Calculated properties

(2×1)-reconstructed Si(001) with all other surface sites left bare, band of the twist of SiH2 bonded to two Si (mixed with the motion of the slab's own bonds; one mode per cell) at the reacting site before the step SiH2* → Si* + H2(g) (bridging the two atoms of one dimer (Si and Si)), cell area 2.4 nm² by GGA-PBEsol => harmonic wavenumber 524 cm-1
α-cristobalite SiO2(101) with 4.9 single silanols per nm², band of the antisymmetric C-H stretch of CH2 bonded to C and Si (mixed with the antisymmetric C-H stretch of CH2 bonded to two C; one mode per cell) at the reacting site after the step O-H* + Si(nPr)(OMe)3 → O-Si(nPr)(OMe)2* + MeOH, 1.6 nm² cell by rev-vdW-DF2 (remark: such values missed their lab check in r2SCAN+rVV10; the product may have lower forms) => harmonic wavenumber 2954 cm-1